First-principles data

low-cristobalite SiO2(101) with 4.9 single silanol groups per square nanometre, reaction O-AlEt2* + H2O + H2O → O-AlEt(OH)* + C2H6 + H2O (co-reactant's ligand exchange; following O-H* + AlEt3 → O-AlEt2* + C2H6; the grafted Al is bonded to one O and one OH of the surface), A = 1.63 nm² per surface cell / r2SCAN+rVV10 / d(H–O) at the TS (bond formed): 1.00 Å / d(H–C) at the TS (bond formed): 1.53 Å / d(Al–O) at the TS (bond formed): 1.80 Å / R(O-H) in the transition-state geometry, shorter of the two bonds broken: 1.13 Å / transition-state interatomic distance of the O–H bond broken in the reaction, larger of two values: 1.65 Å / TS bond length of the Al–C bond that is cleaved: 2.08 Å